Calculated properties

We ran r2SCAN meta-GGA on an isolated sheet of vanadium(IV) telluride (remark: doubtful) and found that its density of states within about 0.2 eV of the Fermi level is 0.584 states/eV per atom and its largest spin moment on one atom is 1.472 μB. We ran DFT (PBE) on Fe$_{2}$CoPt (R3m) and found that its density of states within about 0.2 eV of the Fermi level is 0.901 states/eV per atom, its mean Fermi velocity is 3.028 10⁵ m/s, its spin polarisation near the Fermi level is -60.60 % and its largest spin moment on one atom is 2.814 μB. We ran RPBE on η-Hf3N2 (R-3m) (+2% uniaxial strain along [0001]) and found that its density of states within about 0.2 eV of the Fermi level is 0.309 states/eV per atom, its energy relative to the unstrained cell is 6.079 meV/atom and its uniaxial stress, positive in tension is 6.540 GPa. We ran PW91 on Zn$_{4}$Sb$_{2}$S (P4/mmm) (remark: doubtful) and found that its density of states within about 0.2 eV of the Fermi level is 0.357 states/eV per atom. When CoPtCu$_{2}$ (Cmmm) is calculated with DFT-LDA, the density of states within about 0.2 eV of the Fermi level is 1.242 states/eV per atom, the mean Fermi velocity is 2.503 10⁵ m/s, the spin polarisation near the Fermi level is -71.10 % and the largest spin moment on one atom is 1.750 μB. We ran DFT (PBEsol) on LaNi$_{2}$P$_{2}$ (I4/mmm) (+2% uniaxial strain along [110]) and found that its density of states within about 0.2 eV of the Fermi level is 0.389 states/eV per atom. When Ge$_{2}$Si (Fm$\bar{3}$m) (on the lattice of Pt2Si) is calculated with DFT-LDA, the density of states within about 0.2 eV of the Fermi level is 0.412 states/eV per atom and the mean Fermi velocity is 14.23 10⁵ m/s. We ran r2SCAN meta-GGA on a sheet of VS2 (-2.4% biaxial strain in its plane) (remark: doubtful) and found that its density of states within about 0.2 eV of the Fermi level is 0.351 states/eV per atom and its largest spin moment on one atom is 0.672 μB. When RuCoNiSi6 (I4mm) (at 6 GPa) is calculated with PW91, the density of states within about 0.2 eV of the Fermi level is 0.340 states/eV per atom. When MnCoNi (P3m1) is calculated with r2SCAN meta-GGA (remark: doubtful), the density of states within about 0.2 eV of the Fermi level is 1.630 states/eV per atom and the mean Fermi velocity is 2.611 10⁵ m/s. We ran SCAN on CsCl-type MgPd and found that its density of states within about 0.2 eV of the Fermi level is 0.434 states/eV per atom. When an isolated sheet of WNbSTe$_{3}$ is calculated with r2SCAN meta-GGA, the density of states within about 0.2 eV of the Fermi level is 0.399 states/eV per atom. When TiTaC$_{2}$ (P6$_{3}$mc) is calculated with SCAN, the density of states within about 0.2 eV of the Fermi level is 0.413 states/eV per atom. When Ni$_{2}$PCl (P3m1) is calculated with DFT (PBEsol), the density of states within about 0.2 eV of the Fermi level is 0.925 states/eV per atom, the mean Fermi velocity is 1.384 10⁵ m/s, the spin polarisation near the Fermi level is -44.39 % and the largest spin moment on one atom is 0.407 μB. When WMoN2 (P-3m1) (-1.5% uniaxial strain along [1-100]) is calculated with DFT (PBEsol), the density of states within about 0.2 eV of the Fermi level is 0.435 states/eV per atom, the mean Fermi velocity is 7.436 10⁵ m/s, the energy relative to the unstrained cell is 3.823 meV/atom and the uniaxial stress, positive in tension is -8.078 GPa. When HfCrC$_{2}$ (R$\bar{3}$m) is calculated with r2SCAN meta-GGA, the density of states within about 0.2 eV of the Fermi level is 0.424 states/eV per atom, the mean Fermi velocity is 3.710 10⁵ m/s, the spin polarisation near the Fermi level is 72.81 % and the largest spin moment on one atom is 2.116 μB. When B2 ScPt (Pm-3m) is calculated with RPBE, the density of states within about 0.2 eV of the Fermi level is 0.625 states/eV per atom, the mean Fermi velocity is 6.893 10⁵ m/s, the shear modulus (Hill average) is 41.10 GPa, the Young's modulus (Hill average) is 111.4 GPa, the elastic constant C11 is 168.6 GPa and the elastic constant C12 is 108.1 GPa. When InSn (Cmme) is calculated with DFT (PBE), the density of states within about 0.2 eV of the Fermi level is 0.471 states/eV per atom and the mean Fermi velocity is 10.10 10⁵ m/s. When Sn$_{4}$Ge$_{3}$Si$_{3}$ (Imm2) is calculated with DFT (PBEsol) (remark: doubtful), the density of states within about 0.2 eV of the Fermi level is 0.082 states/eV per atom. When theta-dinickel silicide is calculated with rSCAN, the density of states within about 0.2 eV of the Fermi level is 0.533 states/eV per atom. We ran rev-vdW-DF2 on VWSSe$_{3}$ (P3m1) and found that its density of states within about 0.2 eV of the Fermi level is 0.360 states/eV per atom, its spin polarisation near the Fermi level is -40.68 % and its largest spin moment on one atom is 0.715 μB. We ran optB88-vdW on Hf2TiNiSi4 (Pm) (+3.6% shear strain between [100] and [010]) and found that its density of states within about 0.2 eV of the Fermi level is 0.567 states/eV per atom. We ran rev-vdW-DF2 on NbMoS$_{4}$ (P$\bar{6}$m2) and found that its density of states within about 0.2 eV of the Fermi level is 0.434 states/eV per atom. When Ti$_{6}$BiSb (P$\bar{6}$m2) is calculated with rSCAN, the density of states within about 0.2 eV of the Fermi level is 1.411 states/eV per atom.